First-principles data

pristine tantalum (110) substrate, surface Ta atom (bonded to 10 Ta, and to Cl and Ti of the adsorbate; 0.1 Å above the adsorbate-free surface's top heavy atom; one of 2 alike) beside the adsorbed product of the step TiCl3* → TiCl2* + Cl* (earlier: TiCl4 dissociates at its bond to Cl), surface concentration Γ = 0.81 nm⁻²
functional: PBEsol ΔSCF on r²SCAN+rVV10 geometries
remark: its lab check passed, but had no case like this; may be in another magnetic state; the product may have lower forms
Ta 4f7/2 binding energy (referenced to the Fermi level, calibrated to one measured line): 22.07 eV
Ta 4f7/2 CLS relative to the substrate component: 0.50 eV

distorted form of the adsorbate-free c-TaN(100) surface, surface Ta atom (bonded to 5 N, and to As of the adsorbate; 0.6 Å below the adsorbate-free surface's top heavy atom) beside intact adsorbed AsH3, surface concentration Γ = 0.65 nm⁻²
functional: RPBE ΔSCF on r²SCAN+rVV10 geometries
remark: its lab check passed, but had no case like this; the thin slab distorts; the surface is metastable, as it has a lower form; the slab is probably too thin, so it may be 0.4 eV off; its calibration, in a metal, may not carry over; at best metastable, as a reacted form is lower
Ta 4f7/2 binding energy (referenced to the Fermi level, calibrated to one measured line): 23.67 eV

hydroxylated m-HfO₂(1̄11) with terminal and bridging OH coverages of 2.3 and 2.3 nm⁻², Ta atom (in C6H19N3OTa; bonded to O and 3 N, and to 2 O of the surface) of the adsorbed product of the step O-Ta(NMe2)4* + H2O → O-Ta(NMe2)3(OH)* + HNMe2 (earlier: Ta(NMe2)5 binds at O-H and loses NMe2 as HNMe2), surface concentration Γ = 0.76 nm⁻²
functional: PBEsol ΔSCF on r²SCAN+rVV10 geometries
remark: its lab check passed, but had no case like this; its calibration, in a metal, may not carry over; the product may have lower forms; less sure for a transition metal in a compound
Ta 4f7/2 binding energy (referenced to the vacuum level of the adsorbate-free surface, calibrated to one measured line): 30.07 eV